Calculated properties

r²SCAN+SOC run on SnZnNb14 (space group P4/mmm) finished: DOS near EF (about ±0.4 eV) = 1.014 states/eV per atom
HSE06 run on AlZn3ScO6 (space group R3m), gallium atom occupying a zinc lattice site (site 2 of 3), 1/12 substitution finished: computed largest energy gap near the Fermi level = 3.364 eV, computed highest occupied to lowest unoccupied eigenvalue gap = 0.000 eV